DFT results

GGA-PBEsol predicts that Mo incorporated on the Al sublattice (MoAl) in zinc-blende aluminum nitride (1 of 16 replaced) has a substitution energy of 5.51 eV.
HSE predicts that the (110) surface of Mn2GaGe (I4mm) (7.7 Å film) (remark: doubtful: it includes the strain energy of another functional's geometry) has a surface energy of 0.98 J/m².
HSE predicts that the Ba2SrSeO6(110) surface (Fm-3m) (thickness t = 8.8 Å) has an electron affinity of 2.68 eV.
optB88-vdW predicts that Mo incorporated on the Sc sublattice (MoSc) in Sc2AsS (R-3m) (1 of 14 replaced) (remark: doubtful: it includes the strain energy of another functional's geometry) has a substitution energy of 3.81 eV.
r²SCAN predicts that B incorporated on the Ge sublattice (BGe) in clinopyroxene magnesium metagermanate (1 of 8 replaced) has a net spin moment of the cell of 1 μB and a largest spin moment on one atom of 0.622 μB.
r²SCAN gives P incorporated on the Te sublattice (PTe) in CdZn2S2Te (Imm2) (1 of 5 replaced) a net spin moment of the cell of 1 μB and a largest spin moment on one atom of 0.291 μB.
vdW-DF-C09 gives the HfNb2Ga2(100) surface (P4/mbm) (thickness t = 14.0 Å) a density of states within about 0.2 eV of the Fermi level of 0.921 states/eV per atom.
rMS-RPBEl gives a neutral vacant vanadium site (Va(V)) (site 1 of 4) in V15Pt (Pm-3m) (supercell of 32 atoms, under vanadium-rich conditions) (remark: doubtful: it includes the strain energy of another functional's geometry) a formation energy of 2.77 eV.
GGA-PBEsol predicts that Sn incorporated on the Al sublattice (SnAl) (site 2 of 2) in ScAl2GaO6 (R3) (1 of 8 replaced) has a substitution energy of 5.75 eV.
HSE gives a (100) film of CaRuCuSi2 (thickness: approx. 8 Å) a work function of 3.91 eV.
HSE gives the Hf2Ir(001) surface (I4/mmm) (thickness t = 5.2 Å) a density of states within about 0.2 eV of the Fermi level of 0.587 states/eV per atom.
GGA-PBEsol gives TiCoSi (P-62m) a density of states within about 0.4 eV of the Fermi level of 0.707 states/eV per atom.
SCAN+rVV10 predicts that substitutional Co (CoCr) in bcc chromium (6.25% Co doping) (remark: doubtful) has a density of states within about 0.4 eV of the Fermi level of 0.408 states/eV per atom, a spin polarisation near the Fermi level of 47.58 %, a net spin moment of the cell of 2.98 μB and a largest spin moment on one atom of 2.060 μB.
HSE predicts that B incorporated on the N sublattice (BN) (site 2 of 4) in ordered Ta0.25Nb1.75N (P3m1) (1 of 16 replaced) has a density of states within about 0.4 eV of the Fermi level of 0.330 states/eV per atom.
r²SCAN gives In substituting for Pd in SrMgPdGe2 (I-4m2) (1 in 5) a substitution energy of 0.54 eV.
HSE gives Tl2LiAgIBrCl2 (Pmm2) a formation energy of -1.03 eV per atom.